Computed values

GLLB-SC predicts that Sn₄SSe₃ in Pm has a m_e* of 0.24 mₑ.

PET-MAD-S 1.6 (machine-learned potential) predicts that Ti₂MoCN₂ in P3m1 has an E_form of -1.3 eV per atom.

Experimentally, C (diamond, Fd-3m) has a smallest direct gap of 7.3 eV (Γ25'v to Γ15c). hybrid DFT (HSE06) gives BC8 carbon a theoretical direct gap E_g,dir of 3.530 eV.

DFT (r2SCAN) gives Co₂NiSi₆ in I4/mmm a D(E) averaged from about 0.2 eV below to about 0.2 eV above E_F of 0.229 states/eV per atom.

DFT (r2SCAN) predicts that Al₅P₃As₂ in I4̄m2 ((110) biaxial strain, ε = -0.75%) has a V/N of 21 Å³ per atom.

DFT-PBEsol predicts that Heusler Ru2TiSn in Fm-3m has a theoretical energy band gap of 0.0 eV.

PBE+D3(BJ) gives TiPBr in P3m1 a lowest optical-branch frequency at the BZ center (negative for an imaginary mode) of 118.6 1/cm.

SCAN predicts that a sheet of Bi2S3 has an EA of 5.4 eV.

DFT-PBE gives β-GaAlO₃ ((010) biaxial strain, ε = +3.6%) a lowest optical-branch frequency at the BZ center (negative for an imaginary mode) of 113.5 1/cm.

DFT-PBEsol gives Rb₅CuSe₃ in P6̄2m ((112̄0) biaxial strain, ε = +2%) (remark: doubtful) a directionally averaged hole effective mass (harmonic mean) of 2.735 mₑ.

GFN1-xTB (tight binding) predicts that PbSi₅N₈ in Pm has a G_H of 62.60 GPa, an E_Hill of 164.2 GPa, a Poisson's ratio (Hill) of 0.311, a polycrystalline longitudinal elastic wave velocity v_l of 7.191 km/s and a transverse acoustic velocity v_T in polycrystalline form of 3.765 km/s.

PBEsol+U predicts that chalcopyrite ZnSiAs2 in I-42d has a directionally averaged hole effective mass (harmonic mean) of 0.166 mₑ.